Computed values

Task: estimate the optB88-vdW//rev-vdW-DF2 result for HI adsorbed at 7.3 I nm⁻² precoverage on the Al-terminated γ-TiAl(110) surface (lateral cell area: 1.37 nm²) (remark: the same calculation in rev-vdW-DF2 missed its lab check on clean surfaces; the surface itself rearranges; the layer rearranges into a lower form than its reference; the layer has a lower arrangement that the search missed; the search may have missed a lower arrangement of the layer; may include a further rebuilding of the surface).
Answer: adsorption energy (negative if bound) -0.38 eV and change in adsorption energy from the clean surface (positive if weaker) -0.05 eV

Q: What does r2SCAN on HSE06 geometries give for the Ga–Se complex (Ga(Si)–Se(Si)) in c-elemental silicon (charge 0, spin 1/2, about C3v symmetry, nucleus: Si with 4 Si at 2.36 Å, 5.83 Å from the atom with the most spin, mean of 6 alike) (remark: probably depends on the cell's size; the isotropic part lacks core polarization)?
A: The isotropic ²⁹Si hyperfine coupling a is -18.8 MHz and the axial ²⁹Si hyperfine coupling b (A∥ = a + 2b) is -0.54 MHz.

Task: estimate the PBEsol on HSE06 geometries result for Nb at a substitutional site in cubic diamond (carbon) (charge state 0, S = 1/2, approximately D2d symmetry).
Answer: net spin on all the C atoms 0.38 electrons and net spin on all the Nb atoms 0.62 electrons

Q: What does HSE06 on r2SCAN+rVV10 geometries give for antipolar orthorhombic (Pbca) ZrO2 with Ga on 6.25% of the cation sites and compensating vacancies on 1.56% of the O sites (clamped to the polar phase's (001) plane at -2% biaxial strain, in its own lowest orientation, one quasi-random Zr30Ga2O63 cell) (remark: not checked against measurements)?
A: The highest filled level relative to the polar Pca21 film's (aligned at the anions) is -0.07 eV and the lowest empty level relative to the polar Pca21 film's (aligned at the anions) is -0.13 eV.

Task: estimate the PBEsol on rescaled r2SCAN geometries result for a freestanding 1.24 nm (111) film of orthorhombic titanium disilicide (space group Fddd) (shortest axis a, longest axis c, slab of 20 atomic planes terminated by Si on both sides, cut 0.28 Å above the next Si plane, top face carrying an ordered F layer at 4.4 atoms nm⁻², at 300 K with current in the [10-1] direction) (remark: not checked against measurements; for the clean film: partly reconstructed from the ideal cut).
Answer: ratio to the clean film's ballistic conductance (along the same crystal direction) 0.948

Task: estimate the PBEsol on r2SCAN geometries result for vacancy-assisted Au migration in cubic ruthenium monosilicide (space group Pm-3m) (Ru-site species + V_Ru pair, chemical-potential range cut off by elemental precipitation or spontaneous vacancies, stability against other compounds not imposed) (remark: the same calculation in r2SCAN missed its lab check; may not be converged with the cell's size; an upper bound; diffusion in real samples may be far faster).
Answer: activation energy of diffusion with equilibrium vacancies (Ru-rich) 4.91 eV and activation energy of diffusion with equilibrium vacancies (Si-rich) 3.99 eV

Q: What does HISS give for a near-interface V_O plus H for Al2O3 on As-terminated GaAs(001) (1.8 Å from the upper As-terminated (001) face of GaAs, interface 1, into amorphous Al2O3) (remark: one site in one model; not checked against measurements)?
A: The passivation reaction energy (negative if exothermic) exchanging atoms with H2 molecules (Fermi level at mid-gap of GaAs) is -0.10 eV.

Q: What does RPBE//rev-vdW-DF2 give for the reaction Al(CH3CH(CH2)CH3)3* → Al(CH3CH(CH2)CH3)2* + CH3CH(CH2)CH3* on Al-terminated RuAl(100) precovered with 1.2 dmbd per nm² (1.61 nm² cell, dmbd: 2,3-dimethylbutadiene) (remark: the clean surface was searched harder than the layer; it binds differently on the clean surface)?
A: The energy of the transition state less that on the clean surface, both relative to the gas is 1.98 eV.

Q: What does DFT-r2SCAN give for an O atom (bonded to 3 Ga; 2.74 Å from the defect) at an O vacancy (charge 0; the missing O was bonded to 2 Ga and 1 Zn; nearest metals Zn at 1.3 Å, Ga at 1.5 Å, Ga at 2.9 Å, Ga at 3.2 Å and Ga at 3.3 Å) in amorphous oxide with a metal composition of In:Ga:Zn = 1:4:1 (remark: such values missed their lab check; a learned potential made the glass)?
A: The quadrupole coupling C_Q of ¹⁷O is 5.03 MHz and the field-gradient asymmetry η is 0.55.

Task: estimate the rev-vdW-DF2 result for the reaction AlH2I* → AlH2* + I* on Al-terminated D023-ZrAl3(110) (remark: this method puts whole depositions too far uphill).
Answer: reaction energy (each species adsorbed separately) 0.04 eV

Task: estimate the r2SCAN molecular dynamics result for the recoil ejection of HfF from the surface of clean amorphous HfO2 after addition of HF at 0.8 nm⁻² (simulated at 0 K in a 1.19 nm² cell, one trajectory: HfF (5 Hf-O bonds to the surface, Hf 2.00 Å below the highest atom) kicked as a whole along the outward normal with 27.29 eV, the departing fragment being the kicked atoms plus any ligands held on them, less any that have broken away) (remark: a learned potential made the glass).
Answer: force pulling the departing fragment back (at 91.3 fs) -0.69 eV/Å, force pulling the departing fragment back (at 110.8 fs) 2.15 eV/Å, force pulling the departing fragment back (at 128.8 fs) 2.46 eV/Å, force pulling the departing fragment back (at 149.8 fs) 0.10 eV/Å, force pulling the departing fragment back (at 170.8 fs) 2.60 eV/Å and force pulling the departing fragment back (at 194.8 fs) 1.92 eV/Å

Task: estimate the HSE06 on r2SCAN geometries result for an O atom (bonded to 2 Ga and 1 Zn; 2.93 Å from the defect) at an O vacancy (charge +2; the missing O was bonded to 3 Ga; nearest metals Ga at 2.5 Å, Ga at 3.3 Å, Zn at 3.3 Å, Zn at 3.4 Å and Ga at 3.5 Å) in amorphous Ga-Zn-O with Ga:Zn = 2:1 (remark: such values missed their lab check; a learned potential made the glass; includes a lasting rearrangement of the glass).
Answer: quadrupole coupling C_Q of ¹⁷O 4.89 MHz

Task: estimate the r2SCAN ΔSCF on r2SCAN+rVV10 geometries result for a C atom (bonded to 3 H and N; C-N 1.52 Å) of intact adsorbed SiMe3(NMe2) on AlN(0001) with 0.75 F per top-layer Al atom (adsorption density 1.00 nm⁻²) (remark: not checked against measurements; the slab has an unscreened polarization field; a bond of the surface opens).
Answer: core-level C 1s binding-energy shift (relative to C bonded to 3 H and N in gaseous SiMe3(NMe2)) -0.26 eV, initial-state part of the C 1s shift (relative to C bonded to 3 H and N in gaseous SiMe3(NMe2)) 0.96 eV and final-state (screening) part of the C 1s shift (relative to C bonded to 3 H and N in gaseous SiMe3(NMe2)) -1.22 eV

Task: estimate the r2SCAN molecular dynamics result for the recoil ejection of O from the surface of initially bare Al(111), then modified (added O: 21.8 per nm²) (kick along the outward normal to the O atom, which has 3 O-Al bonds to the surface and is outermost, 0.83 nm² cell at 0 K) (remark: not checked against measurements).
Answer: outward kinetic energy left to the O once it has escaped (estimated after a recoil of 12.09 eV) 0.27 eV and outward kinetic energy left to the O once it has escaped (estimated after a recoil of 13.69 eV) 2.39 eV

Q: What does DFT-r2SCAN give for an O atom (bonded to 1 In, 1 Ga and 1 Zn; 3.17 Å from the defect) at interstitial H (charge -1; as a hydroxyl; nearest metals Zn at 2.2 Å, Ga at 2.2 Å, In at 2.7 Å, Zn at 2.8 Å and Ga at 3.1 Å) in amorphous oxide with a metal composition of In:Ga:Zn = 1:2:1 (remark: not checked against measurements; a learned potential made the glass; metals trap two of the electrons, and in HSE06 such forms are almost never as stable as charge +1; without the cell's charged background, about 0.2 eV higher per unit of positive charge; with the core hole its sign may differ)?
A: The initial-state O 1s binding-energy shift (relative to its element's mean in the defect-free film) is -0.06 eV and the initial-state O 1s binding-energy shift (relative to the same atom without the defect) is 0.27 eV.

Q: What does optB88-vdW on rev-vdW-DF2 geometries give for an ordered monolayer of the phosphonic acid C8H19O3P (R-PO(OH)2 → RPO3H* + ½ H2, R = octyl) on pristine Re(0001) (3.81 molecules per square nanometre, with 1 in the computational cell) (remark: this kind of calculation missed its lab check; such changes were mostly too negative; noisy by about 0.05 eV)?
A: The change in work function on coating is -2.39 eV.

Q: What does rev-vdW-DF2 on r2SCAN+rVV10 geometries give for the reaction Si-O + NH3 → Si-NH2 + H-O of one molecule with one Si-O bond in glassy TiSi2O6 (attack at the Si of one SiO4 unit, 1.61 Å bond taken as typical, leaving O shared by 2 Si with a bridging angle of 134°) (remark: barely checked against measurements; a learned potential made the glass; other bonds change too; probably about 0.2 eV too low, to judge by coupled cluster on molecules; the search is unsure in glasses with a metal; includes the molecule's move from another atom, where it may react more easily; the attacked bond doesn't fully break)?
A: The activation barrier (from the molecule's lowest state beside the bond) is 2.60 eV.

Task: estimate the LC-ωPBE-D3(BJ)/SMD//B3LYP-D4 result for Ge–Ge bond scission by OH⁻ in water for the germanium model cluster GeH2(GeH3)–GeH3 (no added explicit water, 1 mol L⁻¹ etchant, associative reaction path) (remark: this method missed its lab check; the change with temperature is unreliable; with so few waters the barrier may be far off; ωB97M-V's barriers for Ge and SiGe are far above those from measured etch rates).
Answer: log10 of the Eyring rate per bond in s⁻¹ (80 °C, 1 mol/L of etchant) -0.9

Q: What does DFT-HSE06 give for an In vacancy near the interface of Al2O3 on cation-terminated In0.5Ga0.5As(001) (0.3 Å into the In0.5Ga0.5As from interface 2, the lower cation-terminated (001) face of In0.5Ga0.5As against Al2O3, at a site bonded to 2 As + 3 O, Fermi level at the VBM of In0.5Ga0.5As, against tetragonal In) (remark: one site in one model; includes a wider rearrangement of the stack; not converged with the cell's size; a hybrid's energy for a metal is a doubtful reference; not checked against measurements)?
A: The formation energy (charge 0) is 2.94 eV and the formation energy (charge -1) is 2.80 eV.

Q: What does DFT-r2SCAN give for the 14 Zn atoms in amorphous In-Ga-Zn oxide (In:Ga:Zn = 3:1:1) (defect-free, quenched sample 5) (remark: not checked against measurements; a learned potential made the glass)?
A: The standard deviation over atoms of the initial-state Zn 1s shift is 0.29 eV, the lowest initial-state Zn 1s binding-energy shift (relative to their mean) is -0.48 eV and the highest initial-state Zn 1s binding-energy shift (relative to their mean) is 0.64 eV.

Task: estimate the HSE06 on r2SCAN geometries result for a Ga atom (bonded to 5 O; 3.41 Å from the defect) at an O vacancy with two H 3.5 and 4.1 Å away (charge 0; as two H on metals; the missing O was bonded to 1 In and 2 Ga; the metals nearest to the vacant site are Ga at 2.0 Å, In at 2.0 Å, Ga at 2.3 Å, In at 3.0 Å and In at 3.5 Å) in amorphous In-Ga-O with In:Ga = 1:2 (remark: such values missed their lab check; a learned potential made the glass).
Answer: quadrupole coupling C_Q of ⁷¹Ga -15.5 MHz

Task: estimate the HSE06 ΔSCF on r2SCAN geometries result for an O atom (neighbours Ga at 1.85 Å (which has 4 O), Ga at 1.90 Å (4 O), Zn at 1.94 Å (4 O); 2.88 Å from the defect) at an O vacancy (charge +2; the missing O was bonded to 1 Ga and 3 Zn; nearest metals Zn at 2.1 Å, Ga at 2.3 Å, Zn at 2.5 Å, Zn at 2.7 Å and Zn at 2.9 Å) in amorphous Ga-Zn oxide (Ga:Zn = 1:2) (remark: not checked against measurements; a learned potential made the glass; includes a lasting rearrangement of the glass; without the cell's charged background, about 0.2 eV higher per unit of positive charge).
Answer: core-level O 1s binding-energy shift (relative to its element's mean in the defect-free film) 0.88 eV

Task: estimate the r2SCAN + transition-state theory with a kT/h prefactor result for a C dangling bond (backed by three Si, a C adatom over a second-layer C) near the interface of nitrided SiO2 on the polar faces of 4H-SiC (0.5 Å into the amorphous SiO2 from interface 1, the Si face, (0001), of 4H-SiC against nitrided SiO2, total charge -1, reaction: C-H + H in a bond of the channel → bare C + H2) (remark: one path at one site in one model; the bonds that change differ from those named; a lower spin state wasn't relaxed; the same calculation in HSE06 missed its lab check).
Answer: log10 of the zero-point-corrected forward rate per second (at 125 °C) -39.4, log10 of the zero-point-corrected forward rate per second (at 400 °C) -17.8, log10 of the zero-point-corrected reverse rate per second (at 125 °C) 1.8 and log10 of the zero-point-corrected reverse rate per second (at 400 °C) 6.6

Q: What does DD-r2SCAN give for the Mg–Si complex (Mg(In)–Si(In)) in zinc-blende indium monophosphide (lowest-energy configuration for each charge state)?
A: The relaxation volume (charge 0) is -19.4 Å³, the slope of the formation energy with tensile biaxial strain in the (001) plane (charge 0, minimum over orientations) is 69 meV/%, the slope of the formation energy with tensile biaxial strain in the (001) plane (charge 0, maximum over orientations) is 83 meV/%, the slope of the formation energy with tensile strain under uniaxial stress along [110] (charge 0, minimum over orientations) is 31 meV/% and the slope of the formation energy with tensile strain under uniaxial stress along [110] (charge 0, maximum over orientations) is 41 meV/%.